First-principles data

Calculations on one impact of a neutral 5 eV H atom on adsorbate-free amorphous InGaZnO4 (incidence along the normal, b = 1.69 Å to O at the top and b = 0.10 Å to In at depth 1.2 Å below the top, aimed 0.1 Å from the highest In atom, slab at 0 K) with r2SCAN molecular dynamics (remark: one trajectory, not a mean; a learned potential made the glass) yield a maximum E_recoil over all Ga atoms of the slab of 0.01 eV and a maximum E_recoil over all Zn atoms of the slab of 0.00 eV.